Calculated properties

DFT (PBEsol) gives the (100) surface of YFe2Ge2 (space group I4/mmm) (7.9 Å film) a workfunction of 4.28 eV.

r2SCAN meta-GGA gives a (0001)-oriented Mo1 Zn3 surface (space group P6_3/mmc, #194) (11.1 Å slab) a workfunction of 4.56 eV.